First-principles data

gaseous ZnH2, name: zinc dihydride / binary-encounter-Bethe (BEB) theory on Hartree-Fock orbitals with an ωB97M-V threshold (remark: not checked against measurements) / total electron-impact ionization cross section at 12 eV: 0.171 Å² / total electron-impact ionization cross section at 15 eV: 0.798 Å² / total electron-impact ionization cross section at 20 eV: 1.71 Å² / total electron-impact ionization cross section at 30 eV: 2.86 Å² / total electron-impact ionization cross section at 50 eV: 3.71 Å² / total electron-impact ionization cross section at 70 eV: 3.86 Å²
gaseous TiOBr2, name: dibromooxotitanium / binary-encounter-Bethe (BEB) theory on Hartree-Fock orbitals with an ωB97M-V threshold (remark: not checked against measurements; Hartree-Fock's electronic state may differ from DFT's) / total electron-impact ionization cross section at 12 eV: 0.134 Å² / total electron-impact ionization cross section at 15 eV: 1.75 Å² / total electron-impact ionization cross section at 20 eV: 4.82 Å² / total electron-impact ionization cross section at 30 eV: 8.49 Å² / total electron-impact ionization cross section at 50 eV: 11.2 Å² / total electron-impact ionization cross section at 70 eV: 11.7 Å²
gaseous BiOF, name: fluorooxobismuth / binary-encounter-Bethe (BEB) theory on Hartree-Fock orbitals with an ωB97M-V threshold (remark: not checked against measurements) / total electron-impact ionization cross section at 12 eV: 0.191 Å² / total electron-impact ionization cross section at 15 eV: 0.849 Å² / total electron-impact ionization cross section at 20 eV: 2.10 Å² / total electron-impact ionization cross section at 30 eV: 4.06 Å² / total electron-impact ionization cross section at 50 eV: 5.81 Å² / total electron-impact ionization cross section at 70 eV: 6.35 Å²
gaseous IO2, name: iodine dioxide / binary-encounter-Bethe (BEB) theory on Hartree-Fock orbitals with an ωB97M-V threshold (remark: not checked against measurements; its ionization threshold is unsure) / total electron-impact ionization cross section at 12 eV: 0.117 Å² / total electron-impact ionization cross section at 15 eV: 0.576 Å² / total electron-impact ionization cross section at 20 eV: 1.88 Å² / total electron-impact ionization cross section at 30 eV: 3.97 Å² / total electron-impact ionization cross section at 50 eV: 5.90 Å² / total electron-impact ionization cross section at 70 eV: 6.50 Å²
gaseous CF2ICF2I, name: tetrafluoro-1,2-diiodoethane / binary-encounter-Bethe (BEB) theory on Hartree-Fock orbitals with an ωB97M-V threshold (remark: not checked against measurements) / total electron-impact ionization cross section at 12 eV: 0.818 Å² / total electron-impact ionization cross section at 15 eV: 2.83 Å² / total electron-impact ionization cross section at 20 eV: 5.71 Å² / total electron-impact ionization cross section at 30 eV: 10.2 Å² / total electron-impact ionization cross section at 50 eV: 14.1 Å² / total electron-impact ionization cross section at 70 eV: 15.1 Å²
gaseous W(iPr)F5, name: pentafluoro(isopropyl)tungsten / binary-encounter-Bethe (BEB) theory on Hartree-Fock orbitals with an ωB97M-V threshold (remark: not checked against measurements; Hartree-Fock's electronic state may differ from DFT's) / total electron-impact ionization cross section at 12 eV: 0.123 Å² / total electron-impact ionization cross section at 15 eV: 0.483 Å² / total electron-impact ionization cross section at 20 eV: 2.28 Å² / total electron-impact ionization cross section at 30 eV: 7.11 Å² / total electron-impact ionization cross section at 50 eV: 12.3 Å² / total electron-impact ionization cross section at 70 eV: 14.2 Å²
gaseous LaCl2(OMe), name: dichloro(methoxo)lanthanum / binary-encounter-Bethe (BEB) theory on Hartree-Fock orbitals with an ωB97M-V threshold (remark: not checked against measurements; Hartree-Fock's electronic state may differ from DFT's) / total electron-impact ionization cross section at 12 eV: 0.307 Å² / total electron-impact ionization cross section at 15 eV: 2.50 Å² / total electron-impact ionization cross section at 20 eV: 6.05 Å² / total electron-impact ionization cross section at 30 eV: 10.7 Å² / total electron-impact ionization cross section at 50 eV: 14.7 Å² / total electron-impact ionization cross section at 70 eV: 15.6 Å²
gaseous CH2(SiCl3)2, name: bis(trichlorosilyl)methane / binary-encounter-Bethe (BEB) theory on Hartree-Fock orbitals with an ωB97M-V threshold (remark: not checked against measurements) / total electron-impact ionization cross section at 12 eV: 0.0652 Å² / total electron-impact ionization cross section at 15 eV: 1.83 Å² / total electron-impact ionization cross section at 20 eV: 7.67 Å² / total electron-impact ionization cross section at 30 eV: 16.1 Å² / total electron-impact ionization cross section at 50 eV: 23.1 Å² / total electron-impact ionization cross section at 70 eV: 24.4 Å²
gaseous BMe2(OMe), name: methoxydimethylborane / binary-encounter-Bethe (BEB) theory on Hartree-Fock orbitals with an ωB97M-V threshold (remark: not checked against measurements) / total electron-impact ionization cross section at 12 eV: 0.168 Å² / total electron-impact ionization cross section at 15 eV: 0.853 Å² / total electron-impact ionization cross section at 20 eV: 3.36 Å² / total electron-impact ionization cross section at 30 eV: 7.33 Å² / total electron-impact ionization cross section at 50 eV: 10.8 Å² / total electron-impact ionization cross section at 70 eV: 11.7 Å²
gaseous Al2Cl6, name: aluminium trichloride dimer / binary-encounter-Bethe (BEB) theory on Hartree-Fock orbitals with an ωB97M-V threshold (remark: not checked against measurements) / total electron-impact ionization cross section at 12 eV: 0.0351 Å² / total electron-impact ionization cross section at 15 eV: 1.63 Å² / total electron-impact ionization cross section at 20 eV: 6.97 Å² / total electron-impact ionization cross section at 30 eV: 14.4 Å² / total electron-impact ionization cross section at 50 eV: 20.3 Å² / total electron-impact ionization cross section at 70 eV: 21.5 Å²
gaseous CoH2F, name: fluorodihydridocobalt / binary-encounter-Bethe (BEB) theory on Hartree-Fock orbitals with an ωB97M-V threshold (remark: not checked against measurements; its ionization threshold is unsure; Hartree-Fock's electronic state may differ from DFT's; a ground state's spin is unsure; a species has a lower, rearranged form) / total electron-impact ionization cross section at 12 eV: 0.119 Å² / total electron-impact ionization cross section at 15 eV: 0.406 Å² / total electron-impact ionization cross section at 20 eV: 1.33 Å² / total electron-impact ionization cross section at 30 eV: 2.85 Å² / total electron-impact ionization cross section at 50 eV: 4.30 Å² / total electron-impact ionization cross section at 70 eV: 4.85 Å²
gaseous GaMe2(CF3), name: dimethyl(trifluoromethyl)gallium / binary-encounter-Bethe (BEB) theory on Hartree-Fock orbitals with an ωB97M-V threshold (remark: not checked against measurements) / total electron-impact ionization cross section at 12 eV: 0.219 Å² / total electron-impact ionization cross section at 15 eV: 0.767 Å² / total electron-impact ionization cross section at 20 eV: 2.89 Å² / total electron-impact ionization cross section at 30 eV: 6.83 Å² / total electron-impact ionization cross section at 50 eV: 10.8 Å² / total electron-impact ionization cross section at 70 eV: 12.2 Å²
gaseous ZrCl4(OMe2), name: tetrachloro(dimethyl ether)zirconium / binary-encounter-Bethe (BEB) theory on Hartree-Fock orbitals with an ωB97M-V threshold (remark: not checked against measurements; Hartree-Fock's electronic state may differ from DFT's) / total electron-impact ionization cross section at 12 eV: 0.253 Å² / total electron-impact ionization cross section at 15 eV: 2.26 Å² / total electron-impact ionization cross section at 20 eV: 7.46 Å² / total electron-impact ionization cross section at 30 eV: 14.8 Å² / total electron-impact ionization cross section at 50 eV: 20.9 Å² / total electron-impact ionization cross section at 70 eV: 22.3 Å²
gaseous TaF5(PH3), name: pentafluoro(phosphine)tantalum / binary-encounter-Bethe (BEB) theory on Hartree-Fock orbitals with an ωB97M-V threshold (remark: not checked against measurements; Hartree-Fock's electronic state may differ from DFT's) / total electron-impact ionization cross section at 12 eV: 0.000309 Å² / total electron-impact ionization cross section at 15 eV: 0.282 Å² / total electron-impact ionization cross section at 20 eV: 1.53 Å² / total electron-impact ionization cross section at 30 eV: 5.31 Å² / total electron-impact ionization cross section at 50 eV: 9.23 Å² / total electron-impact ionization cross section at 70 eV: 10.8 Å²
gaseous GeClBr, name: bromochlorogermylene / binary-encounter-Bethe (BEB) theory on Hartree-Fock orbitals with an ωB97M-V threshold (remark: not checked against measurements) / total electron-impact ionization cross section at 12 eV: 0.458 Å² / total electron-impact ionization cross section at 15 eV: 2.10 Å² / total electron-impact ionization cross section at 20 eV: 4.86 Å² / total electron-impact ionization cross section at 30 eV: 8.15 Å² / total electron-impact ionization cross section at 50 eV: 10.4 Å² / total electron-impact ionization cross section at 70 eV: 10.5 Å²
gaseous SnMe2Cl2, name: dichlorodimethyltin / binary-encounter-Bethe (BEB) theory on Hartree-Fock orbitals with an ωB97M-V threshold (remark: not checked against measurements) / total electron-impact ionization cross section at 12 eV: 0.204 Å² / total electron-impact ionization cross section at 15 eV: 1.85 Å² / total electron-impact ionization cross section at 20 eV: 5.58 Å² / total electron-impact ionization cross section at 30 eV: 10.7 Å² / total electron-impact ionization cross section at 50 eV: 14.7 Å² / total electron-impact ionization cross section at 70 eV: 15.4 Å²
gaseous SiF3(NHMe), name: trifluoro(methylamino)silane / binary-encounter-Bethe (BEB) theory on Hartree-Fock orbitals with an ωB97M-V threshold (remark: not checked against measurements) / total electron-impact ionization cross section at 12 eV: 0.178 Å² / total electron-impact ionization cross section at 15 eV: 0.493 Å² / total electron-impact ionization cross section at 20 eV: 1.57 Å² / total electron-impact ionization cross section at 30 eV: 4.58 Å² / total electron-impact ionization cross section at 50 eV: 7.77 Å² / total electron-impact ionization cross section at 70 eV: 8.99 Å²
gaseous TaF4(OtBu), name: (tert-butoxo)tetrafluorotantalum / binary-encounter-Bethe (BEB) theory on Hartree-Fock orbitals with an ωB97M-V threshold (remark: not checked against measurements; Hartree-Fock's electronic state may differ from DFT's) / total electron-impact ionization cross section at 12 eV: 0.0577 Å² / total electron-impact ionization cross section at 15 eV: 0.557 Å² / total electron-impact ionization cross section at 20 eV: 3.06 Å² / total electron-impact ionization cross section at 30 eV: 8.80 Å² / total electron-impact ionization cross section at 50 eV: 14.7 Å² / total electron-impact ionization cross section at 70 eV: 16.9 Å²
gaseous TiCl4(PH3), name: tetrachloro(phosphine)titanium / binary-encounter-Bethe (BEB) theory on Hartree-Fock orbitals with an ωB97M-V threshold (remark: not checked against measurements; Hartree-Fock's electronic state may differ from DFT's) / total electron-impact ionization cross section at 12 eV: 0.279 Å² / total electron-impact ionization cross section at 15 eV: 2.02 Å² / total electron-impact ionization cross section at 20 eV: 6.91 Å² / total electron-impact ionization cross section at 30 eV: 13.3 Å² / total electron-impact ionization cross section at 50 eV: 18.4 Å² / total electron-impact ionization cross section at 70 eV: 19.3 Å²
gaseous AsO(OH), name: hydroxooxoarsenic / binary-encounter-Bethe (BEB) theory on Hartree-Fock orbitals with an ωB97M-V threshold (remark: not checked against measurements) / total electron-impact ionization cross section at 12 eV: 0.107 Å² / total electron-impact ionization cross section at 15 eV: 0.576 Å² / total electron-impact ionization cross section at 20 eV: 1.79 Å² / total electron-impact ionization cross section at 30 eV: 3.76 Å² / total electron-impact ionization cross section at 50 eV: 5.57 Å² / total electron-impact ionization cross section at 70 eV: 6.13 Å²
gaseous SnCl3(NCO), name: trichloro(isocyanato)tin / binary-encounter-Bethe (BEB) theory on Hartree-Fock orbitals with an ωB97M-V threshold (remark: not checked against measurements) / total electron-impact ionization cross section at 12 eV: 0.0379 Å² / total electron-impact ionization cross section at 15 eV: 1.01 Å² / total electron-impact ionization cross section at 20 eV: 4.39 Å² / total electron-impact ionization cross section at 30 eV: 9.53 Å² / total electron-impact ionization cross section at 50 eV: 14.0 Å² / total electron-impact ionization cross section at 70 eV: 15.1 Å²
gaseous SiF3(hfac), name: trifluoro(hexafluoroacetylacetonato)silane / binary-encounter-Bethe (BEB) theory on Hartree-Fock orbitals with an ωB97M-V threshold (remark: not checked against measurements) / total electron-impact ionization cross section at 12 eV: 0.0786 Å² / total electron-impact ionization cross section at 15 eV: 0.399 Å² / total electron-impact ionization cross section at 20 eV: 1.55 Å² / total electron-impact ionization cross section at 30 eV: 6.90 Å² / total electron-impact ionization cross section at 50 eV: 13.8 Å² / total electron-impact ionization cross section at 70 eV: 17.0 Å²
gaseous SiF3(SH), name: trifluoro(sulfanyl)silane / binary-encounter-Bethe (BEB) theory on Hartree-Fock orbitals with an ωB97M-V threshold (remark: not checked against measurements) / total electron-impact ionization cross section at 12 eV: 0.109 Å² / total electron-impact ionization cross section at 15 eV: 0.577 Å² / total electron-impact ionization cross section at 20 eV: 1.69 Å² / total electron-impact ionization cross section at 30 eV: 4.28 Å² / total electron-impact ionization cross section at 50 eV: 6.90 Å² / total electron-impact ionization cross section at 70 eV: 7.81 Å²
gaseous CoHCl2, name: dichlorohydridocobalt / binary-encounter-Bethe (BEB) theory on Hartree-Fock orbitals with an ωB97M-V threshold (remark: not checked against measurements; Hartree-Fock's electronic state may differ from DFT's) / total electron-impact ionization cross section at 12 eV: 0.0881 Å² / total electron-impact ionization cross section at 15 eV: 1.15 Å² / total electron-impact ionization cross section at 20 eV: 3.34 Å² / total electron-impact ionization cross section at 30 eV: 6.24 Å² / total electron-impact ionization cross section at 50 eV: 8.70 Å² / total electron-impact ionization cross section at 70 eV: 9.25 Å²